First-principles data

non-crystalline Ga2O3, reaction Ga-O + H2O → Ga-OH + H-O of one molecule with one Ga-O bond, attack on Ga bonded to 5 O, cleaving one typical 1.84 Å bond to O that links 3 Ga, at 99° and 129° to that bond
functional: PBE0-D3(BJ) on r2SCAN+rVV10 geometries
remark: barely checked against measurements; a learned potential made the glass; other bonds change too; probably about 0.2 eV too low, to judge by coupled cluster on molecules; the search is unsure in glasses with a metal; the attacked bond doesn't fully break
transition-state energy (relative to the free gas and the empty glass): 1.15 eV

bare Mo(110), reaction HfCpCl3 → C5H4Cl3Hf* + H* (by C-H scission; HfCpCl3 = trichloro(cyclopentadienyl)hafnium), 1.12 nm² cell, gas at 10 Pa
functional: transition-state theory on optB88-vdW//r2SCAN+rVV10
remark: r2SCAN+rVV10 missed its lab check on sticking probabilities; a lower path may exist; other bonds change too; the adsorbed molecule has a nearly broken bond; with estimated vibrations
Arrhenius activation energy of the reaction from the adsorbed state (250 °C): 0.50 eV
log10 of the rate constant of the reaction from the adsorbed state in s⁻¹ (250 °C): 8.4

H abstraction from CH3OH* to give CH2OH* and H* on Ru(10-15) bearing 1.8 PhEt per nm², 1.69 nm² cell, PhEt: ethylbenzene
functional: RPBE//rev-vdW-DF2
reverse activation barrier from the separately adsorbed products: 1.05 eV

electron-impact ion-pair formation from gas-phase VO(NH2)3 giving V(NH2)3⁺ and O⁻
functional: B2GP-PLYP-D3(BJ)//ωB97X-D3(BJ)
remark: not checked against measurements
thermochemical threshold energy at 0 K: 12.37 eV

otherwise H-passivated Si(001)-2×1 surface, reaction SiHCl3(g) → SiHCl2* + Cl* (dissociative adsorption) at the two atoms of one dimer (bare Ge and bare Ge), A = 2.36 nm² per surface cell
functional: ωB97M-V//r2SCAN+rVV10
remark: r2SCAN+rVV10 missed its lab check on barriers
activation barrier (from the adsorbed state): 0.46 eV
transition-state energy (relative to the separated reactants): -0.06 eV
reverse barrier: 1.79 eV
overall barrier (largest rise from any state to a later one): 0.46 eV

the gas-phase dissociative ionization e⁻ + WO2Cl → WO2 + Cl⁺ + 2 e⁻
functional: PBE0-D3(BJ)//ωB97X-D3(BJ)
remark: not checked against measurements
thermochemical threshold energy at 0 K: 17.86 eV

free-standing (110) slab of tetragonal (P42/nmc) HfO2 with 6 cation layers, indices w.r.t. 3.6×3.6×5.2 Å cell, O swapped for 2 Cl on both sides, 1× per side per 26 Å²
functional: r2SCAN+rVV10
remark: not checked against measurements; the film left that phase as it relaxed, and what it became depends on the search
mean bond length in cation layer 1 (counted from the surface, mean of both faces): 2.157 Å
mean bond length in cation layer 2 (counted from the surface, mean of both faces): 2.115 Å
mean bond length in cation layer 3 (counted from the surface, mean of both faces): 2.118 Å

clean W(110) surface, reaction [C2H3O2]* + AlMe3 → Me* + [C2H3O2]AlMe2* (AlMe3 = trimethylaluminium) at a full inhibitor layer of acetic acid (bound by AcOH → C2H3O2* + ½ H2; 7.4 per nm²), less one molecule per cell,, 1.48 nm² supercell, gas pressure 10 Pa
functional: transition-state theory on r2SCAN+rVV10
remark: not checked against measurements; from a constrained structure, not a true saddle; the final products' energy is unknown; with estimated vibrations
log10 of the net rate per site in s⁻¹, ignoring competing reactions (150 °C): -27.8
log10 of the net rate per site in s⁻¹, ignoring competing reactions (250 °C): -22.9
log10 of the net rate per site in s⁻¹, ignoring competing reactions (350 °C): -19.5

the reaction Al(C2H5)2Cl* → Al(C2H5)Cl* + C2H5* on Al-terminated Al3Ta(110)
functional: RPBE//rev-vdW-DF2
remark: this method puts whole depositions too far uphill
reaction energy (each species adsorbed separately): 0.00 eV

a free-standing (0001) film of 4 cation layers cut from wurtzite (P63mc) AlN, 2×2 cell, with 1 × (N³⁻ added on the positive face and N³⁻ taken off on the negative face) per 33 Å² cell
functional: r2SCAN+rVV10
remark: not checked against measurements
mean cation Bader charge in cation layer 1 (counted from the polarization's positive face): 2.37 e
mean cation Bader charge in cation layer 2 (counted from the polarization's positive face): 2.41 e
mean cation Bader charge in cation layer 3 (counted from the polarization's positive face): 2.42 e
mean cation Bader charge in cation layer 4 (counted from the polarization's positive face): 2.29 e

2H-WSe2, bismuth-on-selenium substitution
functional: r2SCAN+rVV10 with HSE06 band edges
remark: such peaks were too low in GaN; this method missed its lab check on levels
emission peak if radiative (electron capture at charge 0): 1.09 eV

aluminum oxide Al2O3 (#167), corundum structure, uniaxial compression along [10-10], all other stress components relaxed
functional: r2SCAN
stiffness of the softest long-wavelength acoustic wave (at 16% compressive strain): 27.0 GPa
stiffness of the softest long-wavelength acoustic wave (at 18% compressive strain): 6.0 GPa

the reaction Mo(N(CH3)2)* + H* → Mo* + HN(CH3)2* on Si-terminated tetragonal MoSi2(112)
functional: optB88-vdW//rev-vdW-DF2
remark: the same calculation in rev-vdW-DF2 missed its lab check; the saddle is only one stage's, and another may be higher; DFT didn't follow the whole path
activation barrier from the separately adsorbed reactants: 1.50 eV

titanium-doped wurtzite Al0.75Sc0.25N (12.5% of the cation sites) with 4.17% compensating cation vacancies, σ = 0, monodomain, single SQS configuration, Al28Sc12Ti6N48
functional: r2SCAN
remark: the same calculation in r2SCAN+rVV10 missed its lab check; functionals disagree widely
piezoelectric constant d33,f of a clamped film (along c): 23.83 pm/V

Si substituting for Hf at the 180° domain wall on (100) in ferroelectric orthorhombic (Pca2_1) HfO2, no sign change of the tetragonal X_2⁻ mode, polar layers in register, net charge 0, defect at fractional position (0, 0, 0) of the nonpolar parent, wall area 51 Å² per defect
functional: r2SCAN+rVV10
shortest bond of Si (at its best place at the wall): 1.67 Å
Bader charge of Si (at its best place at the wall): 3.30 e
shortest bond of Si (in its preferred domain): 1.70 Å
Bader charge of Si (in its preferred domain): 3.28 e

the gas-phase dissociation AsOBr⁺ → AsBr + O⁺
functional: ωB97M-V//ωB97X-D3(BJ)
remark: not checked against measurements
dissociation energy at 0 K: 8.43 eV

hexagonal GaN, silicon-on-gallium substitution neighboring interstitial nitrogen, charge 0, Cs symmetry, local vibrational mode: the 3rd highest of 11, mostly of atoms other than the defect's N and Si
functional: r2SCAN
isotope shift of the harmonic wavenumber (¹⁵N in place of ¹⁴N at an N 1.45 Å from the defect's N): -25.1 cm-1

wet-etch step in which H2SO4 in water breaks the Ge-O bond of the GeO2 cluster model Ge(OH)3-OGe(OH)3, 3 extra explicit H2O, [preassociated etchant] = 1 M, associative mechanism
functional: ωB97M-V/SMD//B3LYP-D4
remark: this method missed its lab check
Gibbs energy barrier at 25 °C (largest rise from the reactants or any minimum reached first): 34.0 kJ/mol
log10 of the Eyring rate per bond in s⁻¹ (25 °C, 1 mol/L of preassociated etchant): 6.8

aqueous-phase [VOCl(H2O)4]+, distorted O_h, 2S+1 = 2
functional: ωB97M-V/SMD//B3LYP-D4 with no outer waters
Wiberg bond order from V to Cl: 0.60
Wiberg bond order from V to oxo: 2.14
lowest Wiberg bond order from V to water: 0.15
highest Wiberg bond order from V to water: 0.34

the gas-phase dissociation Zr(NMe2)2(OH) → Zr(NMe2)(OH) + NMe2
functional: B2GP-PLYP-D3(BJ)//ωB97X-D3(BJ)
remark: not checked against measurements; a ground state's spin is unsure
bond dissociation energy at 0 K: 4.10 eV

coherent epitaxial Os film on Re(0001), 3 ML
functional: r2SCAN+rVV10
work function: 5.43 eV
shortest distance from the first layer to substrate Re: 2.70 Å
Bader charge per atom of the first layer: -0.16 e
magnitude of the top layer's Hirshfeld spin moment per atom: 0.00 μB
top layer's d-band centre relative to the Fermi level: -1.75 eV

pristine NiAl (110) facet, surface Ni atom (bonded to H, 6 Al and 4 Ni, and to Si of the adsorbate; level with the adsorbate-free surface's top heavy atom) beside intact adsorbed SiH3, adsorbed at an areal density of 1.08/nm²
functional: PBEsol ΔSCF on r2SCAN+rVV10 geometries
remark: its lab check passed, but had no case like this
core-level Ni 2p3/2 binding energy (from the Fermi level, calibrated to one measured line): 853.06 eV
core-level Ni 2p3/2 binding-energy shift (relative to the substrate's own line): 0.19 eV

amorphous In-Ga-Zn oxide (In:Ga:Zn = 3:1:2), O atom (bonded to 1 In, 1 Ga and 1 Zn; 2.04 Å from the defect) at interstitial H (charge +1; as a hydroxyl; nearest metals In at 2.6 Å, In at 2.7 Å, In at 2.8 Å, Ga at 2.8 Å and In at 2.9 Å)
functional: r2SCAN
remark: such values missed their lab check; a learned potential made the glass
quadrupole coupling C_Q of ¹⁷O: -4.97 MHz
field-gradient asymmetry η: 0.65

Co(C2H5)Cl* + H* → CoCl* + C2H6* on CoAl(110) (Al/Co termination)
functional: harmonic transition-state theory on optB88-vdW//rev-vdW-DF2
remark: the same calculation in rev-vdW-DF2 missed its lab check on barriers; the program warned about an electronic state; only an estimate, as no saddle converged
log10 of the forward rate constant in s⁻¹ (200 °C, per site at unit coverages): 7.8
log10 of the forward rate constant in s⁻¹ (300 °C, per site at unit coverages): 8.8
log10 of the forward rate constant in s⁻¹ (400 °C, per site at unit coverages): 9.5
log10 of the backward rate constant in s⁻¹ (300 °C, per site at unit coverages): 7.5